Calculations on Fe<sub>2</sub>IrGa (space group F-43m, No. 216) with DFT (r2SCAN) yield a V/N of 13.0 A^3/atom.

Calculations on Y<sub>5</sub>AlTe<sub>4</sub> (space group I4/m, No. 87) with r2SCAN+rVV10 yield a L* of 65, an a* of -2, a b* coordinate in CIELAB colour space of 6 and a C*<sub>ab</sub> of 6.